First-principles data

In-Ga-Zn oxide (amorphous, 1:2:1 metal atomic ratio), Zn atom (bonded to 4 O; 3.71 Å from the defect) at an O vacancy holding two H (charge +2; as one H on metal and a hydroxyl; the missing O was bonded to 1 In, 2 Ga and 1 Zn; nearest metals Ga at 1.7 Å, Ga at 2.2 Å, In at 2.4 Å, Zn at 2.5 Å and Zn at 3.6 Å) by HSE06 on r2SCAN geometries (remark: such values missed their lab check; a learned potential made the glass) -> C_Q(⁶⁷Zn) 17.7 MHz
underdense amorphous InGaZnO4 of density 4.75 g/cm³, Zn atom (neighbours O at 1.89, 1.95, 2.00 and 2.01 Å; nearest metal Zn at 2.97 Å; 3.65 Å from the defect) at an O vacancy (charge +2; the missing O was bonded to 1 In, 1 Ga and 1 Zn; nearest metals Zn at 1.7 Å, In at 2.3 Å, Ga at 2.3 Å, Ga at 3.3 Å and Zn at 3.5 Å) by HSE06 on r2SCAN geometries (remark: such values missed their lab check; a learned potential made the glass) -> C_Q(⁶⁷Zn) -15.3 MHz, η (EFG) 0.59
a-In-Zn-O (cation ratio In:Zn = 2:1), Zn atom (bonded to 5 O; 2.64 Å from the defect) at interstitial H (charge +1; as a hydroxyl; nearest metals Zn at 2.3 Å, In at 2.6 Å, In at 2.6 Å, Zn at 2.6 Å and In at 2.9 Å) by LAK on r2SCAN geometries (remark: such values missed their lab check; a learned potential made the glass; the sign means little, as η is near 1) -> C_Q(⁶⁷Zn) 4.5 MHz
a-Ga-Zn-O (cation ratio Ga:Zn = 1:5), Zn atom (bonded to 4 O; 3.49 Å from the defect) at an O vacancy holding one H (charge +1; as H on metal; the missing O was bonded to 2 Ga and 1 Zn; nearest metals Ga at 1.7 Å, Zn at 1.8 Å, Ga at 3.0 Å, Zn at 3.5 Å and Zn at 3.5 Å) by DFT (r2SCAN) (remark: such values missed their lab check; a learned potential made the glass; includes a lasting rearrangement of the glass) -> C_Q(⁶⁷Zn) -27.2 MHz, η (EFG) 0.39
In-Ga-Zn oxide (amorphous, 1:1:2 metal atomic ratio), Zn atom (bonded to 4 O; 3.83 Å from the defect) at interstitial H (charge -1; as H on metal; nearest metals Ga at 1.6 Å, Ga at 2.4 Å, In at 2.4 Å, Zn at 2.5 Å and Zn at 3.2 Å) by HSE06 on r2SCAN geometries (remark: such values missed their lab check; a learned potential made the glass; usually not the lowest form at this charge) -> C_Q(⁶⁷Zn) 28.4 MHz
In-Ga-Zn oxide (amorphous, 4:2:3 metal atomic ratio), Zn atom (bonded to 4 O at 1.89 to 2.09 Å), defect-free, quenched sample 6 by DFT (r2SCAN) (remark: such values missed their lab check; a learned potential made the glass) -> C_Q(⁶⁷Zn) 19.6 MHz, η (EFG) 0.54
In-Ga-Zn oxide (amorphous, 5:1:6 metal atomic ratio), Zn atom (bonded to 4 O; 3.43 Å from the defect) at interstitial H (charge -1; as a hydroxyl; nearest metals Zn at 2.3 Å, Zn at 2.3 Å, Zn at 2.5 Å, In at 2.6 Å and Ga at 2.7 Å) by DFT (r2SCAN) (remark: such values missed their lab check; a learned potential made the glass; it may ionize in a larger cell; metals trap two of the electrons, and in HSE06 such forms are almost never as stable as charge +1; includes a lasting rearrangement of the glass) -> C_Q(⁶⁷Zn) 31.1 MHz, η (EFG) 0.52
amorphous In-Ga-Zn oxide (In:Ga:Zn = 1:3:2), Zn atom (bonded to 4 O at 1.87 to 2.04 Å), defect-free, quenched sample 5 by r2SCAN with semicore states (remark: such values missed their lab check; a learned potential made the glass) -> C_Q(⁶⁷Zn) 26.9 MHz
a-Ga-Zn-O (cation ratio Ga:Zn = 1:1), Zn atom (neighbours O at 1.88, 1.98 and 2.01 Å; H at 1.61 Å; nearest metal Zn at 3.15 Å; 1.61 Å from the defect) at an O vacancy holding one H (charge +1; as H on metal; the missing O was bonded to 1 Ga and 3 Zn; nearest metals Zn at 1.7 Å, Zn at 1.8 Å, Zn at 2.6 Å, Ga at 3.2 Å and Ga at 3.2 Å) by LAK on r2SCAN geometries (remark: such values missed their lab check; a learned potential made the glass; includes a lasting rearrangement of the glass) -> C_Q(⁶⁷Zn) 23.1 MHz, η (EFG) 0.42
a-In-Zn-O (cation ratio In:Zn = 1:1), Zn atom (bonded to 5 O at 1.92 to 2.29 Å), defect-free, quenched sample 2 by r2SCAN with semicore states (remark: such values missed their lab check; a learned potential made the glass; the sign means little, as η is near 1) -> C_Q(⁶⁷Zn) 16.7 MHz
In-Ga-Zn oxide (amorphous, 2:1:3 metal atomic ratio), Zn atom (bonded to 5 O; 3.90 Å from the defect) at interstitial H (charge -1; as H on metal; nearest metals Zn at 1.6 Å, Zn at 1.7 Å, In at 2.9 Å, In at 3.1 Å and Zn at 3.3 Å) by LAK on r2SCAN geometries (remark: such values missed their lab check; a learned potential made the glass; usually not the lowest form at this charge) -> C_Q(⁶⁷Zn) 19.9 MHz
In-Ga-Zn oxide (amorphous, 2:1:2 metal atomic ratio), Zn atom (bonded to 6 O; 2.67 Å from the defect) at an O vacancy holding two H (charge +2; as one H on metal and a hydroxyl; the missing O was bonded to 3 In and 1 Ga; nearest metals Ga at 1.8 Å, In at 2.3 Å, In at 2.5 Å, In at 2.5 Å and Ga at 3.6 Å) by HSE06 on r2SCAN geometries (remark: such values missed their lab check; a learned potential made the glass) -> C_Q(⁶⁷Zn) 15.7 MHz
a-In-Zn-O (cation ratio In:Zn = 1:2), Zn atom (bonded to 5 O at 1.98 to 2.20 Å), defect-free, quenched sample 2 by LAK on r2SCAN geometries (remark: such values missed their lab check; a learned potential made the glass; the sign means little, as η is near 1) -> C_Q(⁶⁷Zn) 14.0 MHz
a-Ga-Zn-O (cation ratio Ga:Zn = 1:2), Zn atom (bonded to 3 O; to 4 O without the defect; 1.49 Å from the defect) at an O vacancy (charge 0; the missing O was bonded to 4 Zn; nearest metals Zn at 1.5 Å, Zn at 1.5 Å, Zn at 1.8 Å, Ga at 2.9 Å and Zn at 3.0 Å) by LAK on r2SCAN geometries (remark: such values missed their lab check; a learned potential made the glass) -> C_Q(⁶⁷Zn) -7.9 MHz
amorphous In-Zn oxide (In:Zn = 1:3), Zn atom (bonded to 4 O at 1.93 to 2.05 Å), defect-free, quenched sample 2 by HSE06 on r2SCAN geometries (remark: such values missed their lab check; a learned potential made the glass) -> C_Q(⁶⁷Zn) 18.8 MHz
amorphous In-Ga-Zn oxide (In:Ga:Zn = 2:1:1), Zn atom (neighbours O at 1.93, 2.00 and 2.02 Å; H at 1.70 Å; nearest metal Zn at 2.72 Å; 1.7 Å from the defect) at an O vacancy holding one H (charge -1; as H on metal; the missing O was bonded to 1 In, 1 Ga and 1 Zn; nearest metals Zn at 1.9 Å, In at 2.2 Å, Ga at 2.4 Å, Ga at 3.0 Å and Ga at 3.4 Å) by HSE06 on r2SCAN geometries (remark: such values missed their lab check; a learned potential made the glass; metals trap two of the electrons, and in HSE06 such forms are almost never as stable as charge +1; includes a lasting rearrangement of the glass) -> C_Q(⁶⁷Zn) 19.0 MHz, η (EFG) 0.89